{"compound": "elpasolite K2LiScF6", "space_group": "Fm-3m", "method": "an optimally tuned hybrid", "calculated VBM–CBM gap [eV]": 12.91}
{"compound": "CaMn2OsO6", "space_group": "P1", "method": "r²SCAN", "V/N [A^3/atom]": 11.5}